When Ni3Pt2Ag [Cm] is calculated with SevenNet-0 (machine-learned potential), the bulk modulus is 192 GPa.
We ran MACE-MPA-0 (machine-learned potential) on rhombohedral Al4C5Zr2 [R-3m] ((10-10) biaxial strain, ε = -1.5%) and found that its energy relative to the unstrained cell is 6.284 meV/atom and its mean in-plane stress, positive in tension is -5.582 GPa.
When rhombohedral CsI6Tc [R-3m] is calculated with DFT (LDA), the density of states within about 0.2 eV of the Fermi level is 1.609 states/eV per atom.
We ran HISS on tetragonal LaNSc2Zn [P4/mmm] and found that its density of states within about 0.2 eV of the Fermi level is 0.477 states/eV per atom, its shear modulus (Hill average) is 58.08 GPa, its Young's modulus (Hill average) is 144.0 GPa, its elastic constant C11 is 160.9 GPa, its elastic constant C12 is 84.05 GPa and its elastic constant C13 is 35.73 GPa.
When hexagonal Cu2Sn [P6_3/mmc] is calculated with MS-PBEl, the density of states within about 0.2 eV of the Fermi level is 0.294 states/eV per atom.
When orthorhombic MgN5Zr4 [Immm] is calculated with DFT-PBEsol, the volume is 12 Å³/atom.
When monoclinic InN6Sc5 [P2/m] is calculated with PET-MAD-S 1.6 (machine-learned potential), the energy of formation is -1.8 eV/atom.
When WPtSe2Te2 [P-3m1] is calculated with r2SCAN+rVV10, the energy of formation is -0.1 eV/atom.
We ran WC on Ba2MgS2Br2 [I4/mmm] and found that its energy of formation is -2.2 eV/atom.
When trigonal IrLiMnO6 [P-31m] is calculated with vdW-DF2, the net moment is 0.2 μB/atom.
We ran mBEEF on trigonal MoN4Ru2Ti [P-3m1] (at a pressure of 6 GPa) and found that its density of states within about 0.2 eV of the Fermi level is 0.826 states/eV per atom.
When Cs2PbCl4 [C2/m] is calculated with DFT-PBEsol, the volume is 34 Å³/atom.
When orthorhombic AsB3InSb3 [Amm2] is calculated with Hartree-Fock (remark: doubtful), the median energy of the optical transitions is 10.46 eV.
We ran MACE-MPA-0 (machine-learned potential) on tetragonal Pt8Rh [I4/mmm] and found that its elastic constant C44 is 77.04 GPa, its Poisson's ratio (Hill average) is 0.389, its longitudinal speed of sound in a polycrystal is 4.067 km/s, its transverse speed of sound in a polycrystal is 1.735 km/s and its elastic Debye temperature is 234.0 K.
When rhombohedral HgSe2Te3Zn4 [R3m] is calculated with rMS-RPBEl (remark: doubtful: it includes the strain energy of another functional's geometry), the energy of formation is -0.4 eV/atom.
We ran DFT (LDA) on trigonal Ca2F2Se [P-3m1] and found that its shear modulus (Hill average) is 41.26 GPa, its Young's modulus (Hill average) is 104.3 GPa, its elastic constant C11 is 113.5 GPa, its elastic constant C12 is 42.67 GPa and its elastic constant C13 is 53.46 GPa.
We ran HSE03+SOC on orthorhombic Mo2NiPt [Pmm2] (at a pressure of 2 GPa) and found that its computed band gap is 0.0 eV.
We ran MACE-MPA-0 (machine-learned potential) on rhombohedral AuF6V [R-3] (+1% axial strain in the [0001] direction) and found that its volume is 16 Å³/atom.
We ran rSCAN on rhombohedral AlB5N4P2 [R3] and found that its computed band gap is 2.7 eV.
We ran GFN1-xTB (tight binding) on trigonal CGe3Sn8 [P3m1] ((0001) biaxial strain, ε = -1.5%) and found that its energy relative to the unstrained cell is 3.476 meV/atom and its mean in-plane stress, positive in tension is -1.393 GPa.
We ran DFT-PBEsol on orthorhombic Cd4Se7TeZn4 [Pmm2] ([001], [100] shear strain component = +4.5%) and found that its mean electron mass is 0.06 m_e.
We ran BEEF-vdW on orthorhombic BiFS [Pnma] and found that its energy of formation is -1.4 eV/atom.
When orthorhombic Se2Si [Ibam] (+0.75% axial strain in the [100] direction) is calculated with r2SCAN+D3(BJ) (remark: doubtful: it relaxed to a cell whose proportions differ from the given one's by over 8%), the mean electron mass is 0.67 m_e.
We ran HSE12s on tetragonal AgC2Rb [P4_2/mmc] and found that its computed smallest direct gap is 3.809 eV and its median energy of the optical transitions is 7.655 eV.